Computed values

formula, space group, system, theory, remark, substitution energy [eV]
Mg₄CuGa, I422, "In_Mg, 1 in 16", rev-vdW-DF2, doubtful: it includes the strain energy of another functional's geometry, 0.00
ordered Al₂CS₀.₅Se₀.₅, I4̄, "Cl_Se, 1 in 8", SevenNet-0 (machine-learned potential), -, -0.83
UPt₂Si₂, Fmmm, "Lu_U, 1 in 6", DFT-r2SCAN, doubtful: it relaxed to a cell whose proportions differ from the given one's by over 8%, -0.81
WMo₂CrN₄, P6̄m2, "P_N (next to 3 Mo and 3 W), 1 in 16", r2SCAN+rVV10, -, 2.69
CrAu₁₂In₃, P4/mmm, "Cd_In (site 1 of 2), 1 in 6", SOGGA, doubtful: it includes the strain energy of another functional's geometry, -0.03
ordered MoS₀.₅Se₀.₅Te, P1, "P_Se, 1 in 6", DFT-HSE06, doubtful: it includes the strain energy of another functional's geometry, 1.44
Ge3Si11C2, P1, "B substituting for C (next to 4 Si), 1 in 4", DFT-PBEsol, -, -0.96
molybdenum dioxide (MoO₂), Fm3̄m, "F_O, 1 in 32", DFT-r2SCAN, -, 0.84
ScHfPt, Pnma, "Ni_Pt, 1 in 8", DFT-r2SCAN, -, 1.97
CuWO3F2, P21/m, "Fe substituting for Cu, 1 in 4", DFT-PBEsol, -, -1.65
wolframite-type nickel molybdate, -, "Rh_Ni, 1 in 4", DFT-r2SCAN, not the ground state, 1.49
Sr2SnO4, P42/ncm, "H substituting for O (site 3 of 3), 1 in 16", DFT-PBEsol, -, 4.88
ordered Mg₀.₄Cd₀.₆S₀.₈Se₀.₂, Imm2, "P_S (site 2 of 4), 1 in 20", vdW-DF-cx, doubtful: it includes the strain energy of another functional's geometry, 2.78
sulphotsumoite (Bi₃Te₂S), -, "Al-on-Bi substitution (next to 3 S), 1-in-18 replacement", BEEF-vdW, -, -0.77
RbK₂I₃, Immm, "Sr_K, 1 in 10", PBEsol+D3, doubtful: it includes the strain energy of another functional's geometry, 1.13
Mg₃Y₂Cu, R3̄m, "Lu_Y, 1 in 8", DFT-r2SCAN, -, 0.13
Pb₆S₅Se, P3̄m1, "N_S (site 2 of 3), 1 in 15", AM05, doubtful: it includes the strain energy of another functional's geometry, 3.35
alpha-tin, -, "Mg_Sn, 1 in 32", DFT-HSE06, -, 1.12
Ba5Ga5Sn, P-6m2, "Si substituting for Ga (3-fold site), 1 in 20", DFT-r2SCAN, -, 0.30
SrScSb, P4/nmm, "Mg_Sc, 1 in 8", DFT-r2SCAN, -, 0.76
Ba₂Au₃SnSb₄, C222, "Ca_Ba, 1 in 6", AM05, doubtful: it includes the strain energy of another functional's geometry, 1.54
CuAl₇, P4/mmm, "Li_Cu, 1 in 4", PET-OMat-S (machine-learned potential), -, -0.14
ordered In₀.₅Ga₀.₅Se₀.₂₅Te₀.₇₅, P3m1, "Cd_In (site 1 of 2), 1 in 8", DFT (LDA), doubtful: it includes the strain energy of another functional's geometry, 0.54
B2 TiRu, -, "Nb_Ru, 1 in 16", SevenNet-l3i5 (machine-learned potential), -, 1.89
Cu₇Si, Fm3̄m, "Ga_Si, 1 in 4", DFT-r2SCAN, -, -0.10
Hf₂Ge, I4/mcm, "Sb_Ge, 1 in 8", PET-OMAD-S (machine-learned potential), -, 0.85
cadmium germanium phosphide chalcopyrite, -, "Au_Ge, 1 in 10", r2SCAN+rVV10, doubtful: it includes the strain energy of another functional's geometry, 2.21
ordered Ga₀.₈Al₀.₂As₀.₈Sb₀.₂, R3m, "Zn_Al, 1 in 4", DFT-HSE06, doubtful: it includes the strain energy of another functional's geometry, 1.00
chalcopyrite cadmium silicon arsenide, I4̄2d, "Tl_Cd, 1 in 8", DFT-r2SCAN, -, 1.33
copper(I) tetracyanoborate (CuBC₄N₄), P4̄3m, "Cl_C, 1 in 16", DFT-HSE06, -, 3.07
Au5AgGa, P4/mmm, "Al substituting for Ga, 1 in 4", DFT-HSE06, doubtful: it includes the strain energy of another functional's geometry, -0.55
TiSn4S5Se5, P3m1, "Br substituting for Se (site 3 of 5), 1 in 15", PET-OMat-S+D3(BJ) (machine-learned potential), -, -0.56